Compound  Space group  Theory  Result
NiSi  Pmmn  phonons alone in r2SCAN, at 300 K  mean free path of electrons at 300 K in r2SCAN, with any correction for spin-orbit coupling 15.3 nm; phonon-limited resistivity at 300 K in r2SCAN, with any correction for spin-orbit coupling 9.57 μΩ cm
LaPdIn2  Cmcm  phonons alone in r2SCAN, at 300 K  mean free path of electrons at 300 K in r2SCAN, with any correction for spin-orbit coupling 2.7 nm; phonon-limited resistivity at 300 K 78.12 μΩ cm
HfTaC2  R-3m  the Boltzmann equation for a metal (on r2SCAN's electron-phonon coupling, with PBEsol's spin-orbit correction)  mean free path of electrons at 300 K in r2SCAN, with any correction for spin-orbit coupling 6.2 nm; phonon-limited resistivity at 300 K 17.02 μΩ cm; resistivity at 300 K of a square wire 8 nm wide in r2SCAN, with any correction for spin-orbit coupling 30.4 μΩ cm; Drude lifetime of the electrons at 300 K in r2SCAN, with any correction for spin-orbit coupling 7.0 fs; ratio of the highest to the lowest resistivity by direction in r2SCAN, with any correction for spin-orbit coupling 1.12; phonon-limited resistivity at 300 K along the best direction in r2SCAN, with any correction for spin-orbit coupling 15.83 μΩ cm
Zr5Se4  I4/m  phonons alone in r2SCAN, at 300 K  mean free path of electrons at 300 K in r2SCAN, with any correction for spin-orbit coupling 2.7 nm; phonon-limited resistivity at 300 K in r2SCAN, with any correction for spin-orbit coupling 100.95 μΩ cm
Pt2In3  P-3m1  the Boltzmann equation for a metal (on r2SCAN's electron-phonon coupling, with PBEsol's spin-orbit correction)  mean free path of electrons at 300 K in r2SCAN, with any correction for spin-orbit coupling 20.0 nm; phonon-limited resistivity at 300 K in r2SCAN, with any correction for spin-orbit coupling 9.81 μΩ cm; resistivity at 300 K of a square wire 8 nm wide in r2SCAN, with any correction for spin-orbit coupling 24.7 μΩ cm; Drude lifetime of the electrons at 300 K 18.8 fs; ratio of the highest to the lowest resistivity by direction in r2SCAN, with any correction for spin-orbit coupling 2.04; phonon-limited resistivity at 300 K along the best direction in r2SCAN, with any correction for spin-orbit coupling 8.15 μΩ cm
CaHf3O  Cmcm  the Boltzmann equation for a metal (on r2SCAN's electron-phonon coupling, with PBEsol's spin-orbit correction)  mean free path of electrons at 300 K in r2SCAN, with any correction for spin-orbit coupling 4.8 nm; phonon-limited resistivity at 300 K 50.23 μΩ cm; resistivity at 300 K of a square wire 8 nm wide in r2SCAN, with any correction for spin-orbit coupling 46.4 μΩ cm; Drude lifetime of the electrons at 300 K in r2SCAN, with any correction for spin-orbit coupling 12.1 fs; ratio of the highest to the lowest resistivity by direction in r2SCAN, with any correction for spin-orbit coupling 3.54; phonon-limited resistivity at 300 K along the best direction in r2SCAN, with any correction for spin-orbit coupling 35.15 μΩ cm
TiTc2Sb  Fm-3m  the Boltzmann equation for a metal (on r2SCAN's electron-phonon coupling, with PBEsol's spin-orbit correction)  mean free path of electrons at 300 K in r2SCAN, with any correction for spin-orbit coupling 10.9 nm; phonon-limited resistivity at 300 K 11.97 μΩ cm; resistivity at 300 K of a square wire 8 nm wide in r2SCAN, with any correction for spin-orbit coupling 22.8 μΩ cm; Drude lifetime of the electrons at 300 K in r2SCAN, with any correction for spin-orbit coupling 22.8 fs; ratio of the highest to the lowest resistivity by direction in r2SCAN, with any correction for spin-orbit coupling 1.00; phonon-limited resistivity at 300 K along the best direction in r2SCAN, with any correction for spin-orbit coupling 11.97 μΩ cm
C40 NbSi2  P6_222  phonons alone in r2SCAN, at 300 K  mean free path of electrons at 300 K in r2SCAN, with any correction for spin-orbit coupling 8.1 nm; phonon-limited resistivity at 300 K in r2SCAN, with any correction for spin-orbit coupling 30.87 μΩ cm